DFT results

formula & system & theory & remark & nuclear quadrupole coupling constant C_Q of ¹⁷O [MHz] \\
\hline
amorphous InGaZnO₄ with a low mass density of 4.75 g cm⁻³ & O atom (bonded to 1 In, 1 Ga and 1 Zn; 3.98 Å from the defect) at interstitial H (charge +1; as a hydroxyl; nearest metals Zn at 2.4 Å, In at 2.5 Å, Zn at 2.6 Å, Ga at 3.3 Å and Ga at 3.7 Å) & HSE06 on r2SCAN geometries & such values missed their lab check; a learned potential made the glass & 3.54 \\